Computed values

Calculations on a Ga atom (bonded to 4 O at 1.86 to 1.93 Å and 1 F at 1.91 Å; bonded to the added F; 0.8 Å into the amorphous InGaZnO4 from the interface) at an O vacancy with added F (charge +1; 2.3 Å into the amorphous InGaZnO4 from the interface) in a stack of amorphous Al$_2$O$_3$ film on amorphous InGaZnO$_4$ with HSE06 ΔSCF (remark: atoms' shifts narrowly missed their lab check; one small model of the interface) yield a core-level Ga 2p binding-energy shift (relative to the same atom without the defect) of 0.74 eV.